## Mg3Pt12Ge [#123], neutral Ge on the Pt site (GePt) (site 2 of 5), 32-atom cell, from the pure elements
optPBE-vdW results
remark: doubtful: it includes the strain energy of another functional's geometry
E_form: 0.81 eV

## SrGeF [#166], (11-20)-oriented surface, 4.1 Å film
DFT-PBEsol results
surface formation energy: 0.61 J/m²

## YAsSe [#62], (010)-oriented surface, 9.6 Å film
DFT-HSE06 results
theoretical band gap: 0.00 eV

## Au3Ag5In4 [#156], neutral In on the Ag site (InAg) (next to 12 Ag), 48-atom cell
DFT-r2SCAN results
electronic DOS in a window of about ±0.4 eV centered on the Fermi energy: 0.305 states/eV per atom